Computed values

[r2SCAN+rVV10] single V atom on free-standing monolayer 1H-MoS2 doped with O at both S sites of one column, where it lands: Bader charge of V = 1.24 e, Hirshfeld moment of V = 2.41 μB, net spin moment = 3 μB, shortest V-O distance = 1.79 Å, shortest V-S distance = 2.40 Å, shortest V-Mo distance = 2.56 Å